Simulation summary

amorphous SiO2 surface with 4.1 OH groups per nm², band of the antisymmetric Si-O stretch of O bonded to two Si (one mode per cell) at the reacting site after the step O-H* + SiCl4 → O-SiCl3* + HCl, 1.5 nm² cell; PBEsol (remark: such values missed their lab check in r2SCAN+rVV10; one small patch, and a learned potential made the glass; the product may have lower forms); harmonic frequency ω 1126 cm-1
bare Ru(0001), reaction Ru(chd)(CO)3 → C9H7O3Ru* + H* (by C-H scission; Ru(chd)(CO)3 = tricarbonyl(1,3-cyclohexadiene)ruthenium) at a full inhibitor layer of butanal (bound by butanal → C4H7O* + ½ H2; 3.8 per nm²), less one molecule per cell,, 1.57 nm² cell; r2SCAN+rVV10 (remark: not checked against measurements; an unconfirmed saddle; the inhibitors move aside, over an unknown barrier); ΔE‡ relative to the separated reactants -0.28 eV; ΔE‡ (from the adsorbed state) 0.45 eV; increase in TS energy caused by the inhibitor, relative to the uninhibited surface, each at its best site 2.70 eV
β-Ga2O3, O monovacancy, on the O site with 4 Ga neighbours at a mean 2.01 Å, net spin 0 μB at charge +2 and 1 μB at charge +1, in a metastable form at charge +1; r2SCAN (remark: one charge is never the lowest (negative U); this method missed its lab check); (+2/+1) CTL above the VBM 2.91 eV; (+2/+1) CTL below the CBM 0.12 eV
amorphous In-Ga-O with In:Ga = 1:1, Ga atom (bonded to 5 O; 3.43 Å from the defect) at interstitial H (charge -1; as H on metal; nearest metals In at 1.9 Å, In at 2.0 Å, Ga at 2.6 Å, In at 2.9 Å and Ga at 3.4 Å); r2SCAN (remark: not checked against measurements; a learned potential made the glass; usually not the lowest form at this charge; includes a lasting rearrangement of the glass; without the cell's charged background, about 0.2 eV higher per unit of positive charge; with the core hole its sign may differ); initial-state Ga 1s binding energy relative to the average for gallium in the defect-free film -0.03 eV; Ga 1s binding energy shift in the initial-state approximation, relative to the same atom without the defect 0.00 eV
NiSi(010) (clean surface, Pnma indexing, b = shortest axis), surface Si atom (bonded to 4 Ni and Si, and to Zn of the adsorbate; 0.2 Å above the adsorbate-free surface's top heavy atom; one of 2 alike) beside reacted ZnMe2 (split into CH3Zn (on Ni and Si) and CH3 (on Si)), coverage 0.89 per nm²; PBEsol ΔSCF on r2SCAN+rVV10 geometries (remark: its lab check passed, but had no case like this; the thin slab distorts; the surface is metastable, as it has a lower form; other products may be lower); Si 2p3/2 core-level binding energy relative to EF (calibrated against one experimental peak) 99.14 eV; Si 2p3/2 core-level shift with respect to the substrate line -0.62 eV
free-standing HfO2 slab (parent phase: cubic Fm-3m, orientation: (111), cation layers: 2), bare; r2SCAN+rVV10 (remark: not checked against measurements; the k-mesh can miss a band edge); EA (bulk band edge, mean of both faces) 2.71 eV
ZrO2, tetragonal, S.G. P42/nmc, cation sites 12.5% La and 12.5% Nb, stress-free, one quasi-random Zr24La4Nb4O64 cell; r2SCAN+rVV10; mean Bader charge on La atoms 2.16 e; mean Bader charge on Zr atoms 2.69 e; mean Bader charge on Nb atoms 2.83 e; mean Bader charge on O atoms -1.32 e
amorphous In-Zn-O with In:Zn = 5:1, O atom (neighbours Zn at 2.02 Å (which has 4 O), In at 2.21 Å (6 O), In at 2.22 Å (6 O), In at 2.22 Å (6 O); 2.7 Å from the defect) at an O vacancy holding two H (charge +1; as two H on metals; the missing O was bonded to 3 In; nearest metals In at 2.1 Å, In at 2.1 Å, In at 2.2 Å, Zn at 3.3 Å and Zn at 3.4 Å); HSE06 on r2SCAN geometries (remark: a learned potential made the glass; the structure isn't a minimum in HSE06; this form is never the stable one in HSE06); ¹⁷O isotropic hfcc -22.6 MHz; smallest-magnitude principal component of the oxygen-17 hyperfine interaction -8.3 MHz; ¹⁷O hyperfine coupling Ayy (intermediate-magnitude principal value) -8.7 MHz; principal value of A(¹⁷O) with the largest magnitude -50.8 MHz
YAG (Y3Al5O12) (space group Ia-3d), As on O's site; r2SCAN with HSE06 band edges (remark: this method missed its lab check on levels); zero-phonon line energy E_ZPL for capture of a hole by the defect with charge -1 4.04 eV; reorganisation energy λ for hole capture by a centre of charge -1 1.01 eV; average phonon energy ⟨ħω⟩ for hole trapping at a defect of charge -1 65 meV; Huang–Rhys factor S (lower bound, hole capture, q = -1) 15.7; classical activation barrier to radiationless hole capture at a centre of charge -1 2.25 eV; emission bandwidth at 300 K for hole capture by a center of charge -1 0.65 eV
ZrF4 bulk phase (space group C2/c), etch reaction ZrF4(s) + 2 iPrOH(g) → ZrF2(OiPr)2(g) + 2 HF(g); rev-vdW-DF2//r2SCAN+rVV10 (remark: only r2SCAN+rVV10 has a lab check's verdict); overall reaction energy per atom removed 2.61 eV
the reaction CH2CHCHNC* → CH2CHCH* + CN* on Ni-terminated δ-Ni2Si(100) (axes b < a < c); harmonic transition-state theory on r2SCAN+rVV10//rev-vdW-DF2 (remark: the same calculation in rev-vdW-DF2 missed its lab check on barriers); log10(k1/s⁻¹), forward step, T = 200 °C 3.1; log10(k1/s⁻¹), forward step, T = 300 °C 4.8; log10(k1/s⁻¹), forward step, T = 400 °C 6.0; log₁₀(k_−1/s⁻¹), reverse step, per site with θ = 1 for each reacting adsorbate, T = 300 °C 2.3
TiN(001)–amorphous SiO2–TiN(001) junction with O added at an areal density of 1.7 nm⁻², Si atom (bonded to 3 O at 1.62 to 1.72 Å and 1 Si at 2.36 Å; 1.3 Å from the defect's centre; 3.5 Å into the amorphous SiO2 from the electrode's outer plane) at an O vacancy (3.8 Å into the amorphous SiO2 from the electrode's outer plane) in a stack; LAK ΔSCF on r2SCAN geometries (remark: atoms' shifts narrowly missed their lab check; one small model of the interface; the oxide's binding energies are probably too high); Si 2p core-level binding energy referenced to EF and calibrated against one experimental peak 103.17 eV